Relaxed structures from a DFT study of these cases:
- bulk polar (Pca21) ZrO2; stress-free
- bulk bcc Mo; stress-free
- a shorted capacitor of polar (Pca21) ZrO2 (001) between Mo(110) electrodes; 8 cation planes thick, bcc Mo strained to fit the film, abrupt single-domain model

They can include metastable forms, forms that only their symmetry keeps from distorting, and reference structures, such as a clean host or a free molecule. Many lattices were held, and may come from another functional. Learned potentials proposed many of the starting structures, and made any amorphous part.

A periodic stack of film and electrode (3 F, 55 Mo, 96 O and 48 Zr atoms), relaxed in r2SCAN+rVV10 with its third lattice vector free:
202
Lattice="5.2694 0 0 0 15.1772 0 1.5232 0.343 31.9485" pbc="T T T"
Zr 5.156 5.012 0.052
O 0.832 1.58 0.567
O 3.433 6.007 0.659
O 3.424 11.068 0.669
O 0.797 11.667 0.729
O 3.509 0.967 0.802
O 0.864 6.604 0.817
O 1.477 3.951 1.098
O 4.046 8.604 1.149
O 4.098 3.604 1.208
O 1.418 9.09 1.164
O 4.043 13.663 1.179
O 1.413 14.156 1.183
Zr 0.191 2.54 2.441
Zr 2.791 4.983 2.469
Zr 0.182 7.679 2.5
Zr 2.81 10.052 2.462
Zr 0.181 12.711 2.479
Zr 2.828 15.045 2.512
O 4.602 0.896 3.233
O 1.959 1.586 3.173
O 4.566 5.973 3.186
O 4.59 11.02 3.197
O 1.96 11.728 3.21
O 1.939 6.65 3.251
O 3.847 3.604 3.723
O 1.208 3.949 3.682
O 3.863 8.663 3.727
O 1.24 9.04 3.734
O 1.246 14.084 3.746
O 3.887 13.697 3.751
Zr 2.497 2.597 5.006
Zr 5.123 4.958 5.002
Zr 2.494 7.664 5.036
Zr 5.123 10.021 5.028
Zr 2.492 12.714 5.042
Zr 5.137 15.072 5.046
O 3.351 0.894 5.722
O 0.727 1.606 5.728
O 3.366 5.959 5.735
O 0.717 6.662 5.731
O 3.352 11.008 5.731
O 0.714 11.729 5.725
O 4.073 3.585 6.276
O 1.439 3.978 6.261
O 4.069 8.644 6.287
O 1.43 9.036 6.286
O 4.065 13.703 6.292
O 1.433 14.093 6.292
Zr 5.459 2.607 7.559
Zr 2.825 4.956 7.56
Zr 5.454 7.653 7.567
Zr 2.82 10.011 7.571
Zr 5.451 12.716 7.572
Zr 2.817 15.082 7.569
O 4.603 0.894 8.247
O 1.968 11.732 8.246
O 1.961 1.616 8.265
O 4.594 5.948 8.275
O 1.966 6.666 8.258
O 4.601 11 8.256
O 3.886 3.583 8.835
O 1.25 3.981 8.83
O 3.886 8.637 8.833
O 1.25 9.029 8.827
O 3.883 13.707 8.823
O 1.248 14.096 8.823
Zr 2.487 2.611 10.11
Zr 5.125 4.955 10.117
Zr 2.498 7.649 10.106
Zr 5.13 10.011 10.105
Zr 2.495 12.715 10.096
Zr 5.131 15.086 10.097
O 3.342 0.888 10.769
O 0.715 1.62 10.809
O 3.353 5.938 10.812
O 0.715 6.672 10.79
O 3.342 10.99 10.772
O 0.706 11.74 10.762
O 4.064 3.577 11.398
O 1.432 3.984 11.395
O 4.068 8.632 11.38
O 1.437 9.031 11.366
O 4.065 13.706 11.352
O 1.428 14.096 11.351
Zr 5.469 7.653 12.642
Zr 2.837 10.01 12.637
Zr 5.455 12.724 12.62
Zr 2.811 15.09 12.617
Zr 5.475 2.618 12.672
Zr 2.851 4.939 12.676
O 4.603 0.883 13.282
O 1.976 1.631 13.34
O 4.641 5.919 13.326
O 2.001 6.687 13.311
O 4.635 10.974 13.265
O 1.997 11.758 13.258
O 3.922 8.63 13.939
O 1.277 9.041 13.902
O 3.882 13.71 13.879
O 1.253 14.11 13.879
O 3.914 3.56 13.979
O 1.288 4.001 13.956
Zr 2.483 12.726 15.115
Zr 5.12 15.13 15.131
Zr 2.452 2.595 15.247
Zr 5.137 4.936 15.214
Zr 2.502 7.637 15.153
Zr 5.139 10.034 15.158
O 3.333 10.968 15.736
O 5.934 11.819 15.698
O 5.912 1.671 15.79
O 3.372 5.928 15.807
O 6.001 6.678 15.842
O 3.322 0.88 15.864
O 1.393 9.042 16.441
O 4.055 13.723 16.417
O 1.415 14.143 16.423
O 4.058 8.649 16.543
O 3.993 3.605 16.583
O 1.382 3.951 16.572
Zr 2.861 9.924 17.621
Zr 5.496 12.839 17.622
Zr 5.356 2.676 17.788
Zr 2.867 5 17.789
Zr 5.541 7.61 17.757
F 2.099 11.839 17.826
Zr 2.904 14.972 17.757
F 4.918 10.806 17.942
F 1.963 1.732 18.129
O 4.557 0.899 18.318
O 1.123 5.871 18.339
O 3.746 6.751 18.343
O 3.852 13.289 18.837
O 1.7 8.748 18.926
O 1.28 14.162 18.955
Mo 1.153 5.307 20.341
Mo 4.472 1.263 20.419
Mo 1.729 2.615 20.42
Mo 4.083 3.936 20.427
Mo 3.678 6.706 20.401
Mo 2.708 12.152 20.424
Mo 3.02 9.561 20.535
Mo 5.049 13.65 20.543
Mo 5.495 10.88 20.611
Mo 5.94 8.105 20.678
Mo 2.069 15.096 20.685
Mo 5.942 0.568 22.629
Mo 3.084 1.962 22.638
Mo 5.503 3.296 22.578
Mo 2.597 4.674 22.589
Mo 5.003 6.004 22.609
Mo 2.137 7.389 22.626
Mo 4.053 11.568 22.587
Mo 1.222 12.936 22.622
Mo 3.571 14.333 22.612
Mo 4.492 8.773 22.665
Mo 1.625 10.2 22.651
Mo 4.51 1.236 24.802
Mo 1.641 2.608 24.793
Mo 4.052 3.984 24.788
Mo 6.442 5.349 24.787
Mo 3.569 6.719 24.819
Mo 5.964 8.091 24.82
Mo 3.09 9.491 24.807
Mo 5.486 10.871 24.821
Mo 2.612 12.252 24.803
Mo 5.003 13.638 24.785
Mo 2.131 15.035 24.788
Mo 4.033 11.552 26.943
Mo 6.461 12.954 26.945
Mo 3.574 14.323 26.946
Mo 5.943 0.539 26.978
Mo 3.081 1.936 26.983
Mo 5.473 3.254 27.012
Mo 2.578 4.631 26.964
Mo 4.971 6.015 26.993
Mo 2.129 7.458 27.026
Mo 4.511 8.81 27.014
Mo 1.632 10.172 27.018
Mo 3.662 6.673 29.018
Mo 4.974 13.519 28.992
Mo 2.223 15.065 28.975
Mo 6.483 5.348 29.073
Mo 5.436 10.972 29.067
Mo 4.565 1.116 29.221
Mo 1.483 2.437 29.25
Mo 3.977 3.852 29.16
Mo 5.928 7.992 29.242
Mo 3.088 9.669 29.188
Mo 2.524 12.233 29.182
O 2.891 5.298 30.418
O 4.927 9.528 30.544
O 5.691 4.024 30.551
O 2.259 13.827 30.676
O 4.837 14.702 30.721
O 2.188 8.675 30.756
Zr 6.616 15.388 31.847
Zr 4.14 2.871 31.944
Zr 3.994 8.018 31.894
Zr 6.63 10.379 31.898
Zr 3.971 13.095 31.9

A periodic stack of film and electrode (3 F, 55 Mo, 96 O and 48 Zr atoms), relaxed in r2SCAN+rVV10 with its third lattice vector free:
202
Lattice="5.2694 0 0 0 15.1772 0 -0.8817 3.443 31.9122" pbc="T T T"
Zr 2.44 2.562 0.058
O 3.486 11.059 0.602
O 3.482 0.97 0.7
O 0.854 11.647 0.674
O 0.847 1.481 0.767
O 0.801 6.619 0.824
O 3.374 6.04 0.901
O 4.093 8.617 1.068
O 1.478 9.046 1.128
O 1.47 14.091 1.141
O 4.063 3.601 1.18
O 1.427 3.982 1.213
O 4.083 13.66 1.165
Zr 2.824 10.051 2.394
Zr 0.158 2.6 2.482
Zr 0.165 7.66 2.5
Zr 0.213 12.683 2.45
Zr 2.818 15.095 2.478
Zr 2.769 4.957 2.565
O 4.578 0.909 3.221
O 1.95 1.589 3.235
O 4.601 11.024 3.168
O 1.978 11.711 3.187
O 4.555 5.986 3.283
O 1.896 6.633 3.293
O 3.84 8.676 3.683
O 1.226 9.039 3.71
O 3.874 13.717 3.721
O 1.239 14.082 3.709
O 3.855 3.583 3.761
O 1.2 3.94 3.772
Zr 2.49 7.673 5.023
Zr 5.129 10.027 5
Zr 2.506 12.721 5.011
Zr -0.132 15.073 5.018
Zr 2.486 2.593 5.054
Zr 5.118 4.977 5.058
O 3.363 11.025 5.718
O 0.722 11.731 5.706
O 3.37 0.901 5.755
O 0.729 1.585 5.774
O 3.346 5.964 5.763
O 0.723 6.67 5.766
O 4.068 3.588 6.309
O 1.436 3.969 6.315
O 4.075 8.654 6.262
O 1.434 9.047 6.271
O 4.079 13.71 6.28
O 1.446 14.091 6.274
Zr 0.186 2.611 7.586
Zr 2.82 4.971 7.587
Zr 0.184 7.666 7.567
Zr 2.823 10.022 7.551
Zr 0.191 12.716 7.553
Zr 2.82 15.082 7.566
O 4.601 11.013 8.243
O 1.971 11.739 8.243
O 4.581 0.911 8.305
O 1.95 1.592 8.322
O 4.603 5.948 8.267
O 1.962 6.682 8.267
O 3.878 8.65 8.818
O 1.248 9.05 8.819
O 3.88 13.713 8.831
O 1.245 14.095 8.824
O 3.88 3.587 8.852
O 1.245 3.971 8.86
Zr 2.5 2.617 10.135
Zr -0.149 4.973 10.124
Zr 2.48 7.671 10.104
Zr -0.151 10.022 10.093
Zr 2.49 12.717 10.096
Zr -0.129 15.081 10.1
O 3.318 5.931 10.765
O 0.687 6.707 10.759
O 3.331 11.003 10.762
O 0.689 11.761 10.756
O 0.741 1.585 10.882
O 3.395 16.102 10.88
O 4.069 3.584 11.396
O 1.43 3.98 11.4
O 4.045 8.647 11.36
O 1.407 9.061 11.36
O 4.077 13.726 11.378
O 1.441 14.103 11.381
Zr 0.184 7.681 12.637
Zr 2.818 10.013 12.633
Zr 0.189 12.707 12.632
Zr 2.828 15.071 12.644
Zr 0.205 2.619 12.671
Zr 2.83 5 12.654
O 4.661 5.895 13.22
O 2.003 6.755 13.215
O 4.616 10.979 13.244
O 1.992 11.787 13.238
O 1.973 1.603 13.383
O 4.529 16.153 13.584
O 3.936 3.59 13.93
O 1.297 3.972 13.942
O 3.888 8.626 13.904
O 1.253 9.085 13.907
O 3.894 13.71 13.924
O 1.262 14.121 13.943
Zr 2.572 2.62 15.171
Zr -0.175 5.017 15.162
Zr 2.42 7.719 15.166
Zr -0.208 10.026 15.17
Zr 2.434 12.65 15.165
Zr -0.144 14.985 15.215
O 3.222 5.892 15.584
O 0.618 6.771 15.616
O 3.222 10.908 15.683
O 0.598 11.797 15.711
O 1.074 16.556 15.916
O 1.375 3.864 16.412
O 3.925 13.714 16.445
O 4.003 3.671 16.525
O 3.937 8.6 16.475
O 1.246 9.122 16.485
O 3.842 16.337 16.455
O 1.36 14.011 16.578
Zr 0.14 2.453 17.461
Zr 2.71 5.101 17.585
Zr 0.122 7.688 17.676
Zr 2.783 9.857 17.743
Zr 0.069 12.743 17.749
Zr 2.768 14.997 17.745
O 4.639 5.829 17.914
O 2.055 6.977 17.919
O 4.158 11.206 18.151
O 1.491 11.366 18.515
O 1.735 16.618 18.53
O 1.04 4.133 18.908
Mo -0.418 5.647 19.984
Mo 2.17 7.301 20.041
Mo 0.754 15.34 20.135
Mo 1.518 9.937 20.232
Mo 4.083 11.292 20.248
Mo 1.377 12.699 20.227
Mo 3.754 14.031 20.227
Mo 3.111 16.831 20.227
Mo 2.569 4.402 20.342
Mo 4.422 8.529 20.259
Mo 0.114 2.927 20.388
Mo 3.569 6.452 22.321
Mo 0.706 7.792 22.303
Mo 3.08 9.22 22.349
Mo 4.076 3.675 22.382
Mo 1.177 5.097 22.354
Mo 0.232 10.604 22.355
Mo 2.637 11.985 22.373
Mo -0.222 13.34 22.375
Mo 2.163 14.749 22.363
Mo 4.559 16.056 22.382
Mo 1.686 17.449 22.388
Mo 0.226 2.974 24.526
Mo 2.617 4.371 24.533
Mo -0.247 5.74 24.509
Mo 2.184 7.136 24.468
Mo 4.56 8.52 24.496
Mo 1.658 9.905 24.519
Mo 1.186 12.663 24.527
Mo 0.695 15.393 24.54
Mo 4.054 11.29 24.564
Mo 3.573 14.026 24.574
Mo 3.096 16.792 24.564
Mo 0.762 7.817 26.637
Mo 1.194 5.023 26.663
Mo 3.594 6.379 26.68
Mo 3.156 9.214 26.694
Mo 0.245 10.663 26.75
Mo 2.09 14.683 26.721
Mo -0.734 16.098 26.747
Mo 1.657 17.445 26.727
Mo 4.047 3.652 26.756
Mo 2.576 11.952 26.777
Mo -0.305 13.362 26.77
Mo -0.585 8.451 28.58
Mo 2.188 6.989 28.684
Mo -0.176 5.793 28.809
Mo 1.823 9.765 28.773
Mo 3.412 14.09 28.842
Mo 2.934 16.613 28.844
Mo 0.286 18.215 28.84
Mo 2.622 4.232 28.931
Mo 4.025 11.267 28.95
Mo 1.049 12.815 28.992
Mo 0.514 15.436 28.977
O 4.394 4.347 30.085
O 2.771 12.704 30.333
F 0.474 9.188 30.524
O 3.121 10.061 30.487
O 0.049 16.951 30.531
O 0.071 11.911 30.604
O 2.658 17.701 30.592
F -0.284 6.837 30.846
F 2.437 7.535 30.785
Zr 1.661 11.065 31.791
Zr 4.316 13.452 31.796
Zr 1.652 16.183 31.789
Zr 4.117 8.599 31.906
Zr 4.279 18.424 31.859
